tetragonal Al$_{4}$Fe$_{3}$ in I4/mmm
functional: r2SCAN
modulus of rigidity: 93 GPa
Young's modulus: 228 GPa

Hf2Fe3Si in P63/mmc
functional: r2SCAN
modulus of rigidity: 113 GPa
Young's modulus: 277 GPa

orthorhombic Bi$_{2}$Ag$_{2}$La in Cmcm
functional: r2SCAN+rVV10
modulus of rigidity: 29 GPa
Young's modulus: 76 GPa

Mo2Co21B6 in Fm-3m
functional: r2SCAN
modulus of rigidity: 115 GPa
Young's modulus: 299 GPa